Simulation summary

The band of the rock of CH3 bonded to Al (mixed with the motion of the slab's own bonds; antisymmetric Al-O stretch of O bonded to two Al and C; the lower in wavenumber of 2 such; 6 modes per cell) at the reacting site after the step O-SiMe3* + [AlMe2(OiPr)]2 → O-Al2Me3(OiPr)2* + SiMe4 (earlier: SiMe3(NMe2) binds at O-H and loses NMe2 as HNMe2) on hydroxylated (101) face of α-cristobalite SiO2 with 4.9 OH nm⁻² present as single silanols (supercell cross-section 1.6 nm²) was studied in rev-vdW-DF2 (remark: not checked against measurements; the product may have lower forms; less sure, as it couples to atoms that were held), where its per-cell infrared absorption intensity for light polarized normal to the surface equals 21 km/mol.